SOGGA gives the (0001) surface of Fe6ZrGe4 (R-3m) (13.1 Å film) (remark: not the ground state; doubtful: it includes the strain energy of another functional's geometry) a surface energy σ of 2.0 J/m2.

DFT (PBEsol) gives a B-for-C substitution (next to 3 Nb and 3 Zr) in ZrNb3Al2C2 (P3m1, No. 156) (substitution level 1/8) (remark: doubtful) a substitutional energy of 0.8 eV.

r2SCAN meta-GGA predicts that Rb2Be8AsP5 (P2/m, No. 10) has a hole conductivity effective mass (directional harmonic mean) of 0.391 m_0 and an excess enthalpy over a mechanical mixture of R-3m RbBe4P3 and R-3m RbBe4As3 of 1.195 meV per atom.

r2SCAN+D3(BJ) predicts that the (100) surface of Sr2Cu3O5 (Cmmm) (5.8 Å film) has an E_vac − E_F of 3.8 eV.